Q: What does HSE give for Lu4CGa2 (I4/mmm)?
A: The bulk modulus K is 72 GPa.

Task: estimate the PET-OMat-S (machine-learned potential) result for Ti₄Ru₂NiAl₉ (P4mm, No. 99).
Answer: bulk modulus K 127 GPa

Q: What does PET-OMat-S+D3(BJ) (machine-learned potential) give for SrCl2 (R-3m)?
A: The bulk modulus K is 22 GPa.
As measured, SrCl2 (fluorite, Fm-3m) has a bulk modulus of 37.88 GPa (single crystal, 300 K, adiabatic, resonance).

Task: estimate the rVV10 result for ordered CrBr₃.₅Cl₀.₅ (Cm, No. 8).
Answer: bulk modulus K 17 GPa

Q: What does GGA-PBEsol give for Li₂NbVS₄ (P-6m2, No. 187)?
A: The bulk modulus K is 88 GPa.

Task: estimate the MACE-MPA-0 (machine-learned potential) result for Ru₄PtNi (Cm, No. 8) (Cm order with 50% unlike pairs).
Answer: bulk modulus K 306 GPa

Q: What does MACE-MPA-0 (machine-learned potential) give for Ba2Cu3 (R-3m)?
A: The bulk modulus K is 26 GPa.

Task: estimate the GGA-PBEsol result for Y₂Ni₂O₇ (Fd-3m, No. 227).
Answer: bulk modulus K 204 GPa

Task: estimate the DFT-LDA result for TiIrGe (P-6m2).
Answer: bulk modulus K 222 GPa

Task: estimate the SevenNet-l3i5 (machine-learned potential) result for Sr9Te2SeC9 (P-62m).
Answer: bulk modulus K 47 GPa

Task: estimate the HISS result for TaPd₂Au (I4/mmm, No. 139) (on the lattice of TaPd2Cu).
Answer: bulk modulus K 336 GPa

Q: What does GGA-PBEsol give for In₃CuAl₃Ge₂ (P-62m, No. 189)?
A: The bulk modulus K is 69 GPa.

Task: estimate the PET-MAD-S 1.6 (machine-learned potential) result for PdSi (P63/mmc) (at 3 GPa).
Answer: bulk modulus K 159 GPa

Task: estimate the r²SCAN result for Hf₂NbSn (Cmcm, No. 63).
Answer: bulk modulus K 133 GPa

Task: estimate the MACE-MPA-0 (machine-learned potential) result for Pb₃MgSe₄ (I4/mmm, No. 139).
Answer: bulk modulus K 46 GPa

Q: What does HSE give for LiMg₂AlSe₄ (I-4, No. 82)?
A: The bulk modulus K is 45 GPa.

Task: estimate the r²SCAN result for WAu₄ (I4/m, No. 87).
Answer: bulk modulus K 189 GPa

Q: What does SevenNet-l3i5 (machine-learned potential) give for Ta₅WMn₄ (P4/mmm, No. 123)?
A: The bulk modulus K is 259 GPa.

Q: What does PET-OMAD-S (machine-learned potential) give for CuAgGa₂Se₄ (Aem2, No. 39)?
A: The bulk modulus K is 60 GPa.

Task: estimate the GGA-PBEsol result for NaIn₂Br₃ (C2/m, No. 12) (C2 order with 50% unlike pairs) (remark: doubtful: it relaxed to a cell whose proportions differ from the given one's by over 8%).
Answer: bulk modulus K 19 GPa

Q: What does MACE-MPA-0 (machine-learned potential) give for PtSiGe (Imma, No. 74)?
A: The bulk modulus K is 139 GPa.

Task: estimate the PET-OMAD-S+D3(BJ) (machine-learned potential) result for AlGa₃S₄Cl₄ (Cm, No. 8).
Answer: bulk modulus K 25 GPa

Task: estimate the HSE result for Y₃Zn₂Ga (P-3m1, No. 164).
Answer: bulk modulus K 65 GPa

Task: estimate the MACE-MPA-0 (machine-learned potential) result for Bi₂RuScO₆ (P4/mmm, No. 123).
Answer: bulk modulus K 160 GPa